Simulation summary

According to MACE-MPA-0 (machine-learned potential), hexagonal ZnZr6Sb2 [P-62m] (remark: without LO-TO splitting) has a highest Γ-point phonon frequency of 187 cm⁻¹.
At the SevenNet-0 (machine-learned potential) level, tetragonal Ti3NbHfC5 [I4mm] (remark: without LO-TO splitting) shows a highest Γ-point phonon frequency of 659 cm⁻¹.
At the GGA-PBEsol level, trigonal La2GdO3 [P-3m1] (remark: without LO-TO splitting) shows a highest Γ-point phonon frequency of 364 cm⁻¹.
According to GGA-PBEsol, monoclinic PdPtTe2Se2 [P21/c] (remark: without LO-TO splitting) has a highest Γ-point phonon frequency of 194 cm⁻¹.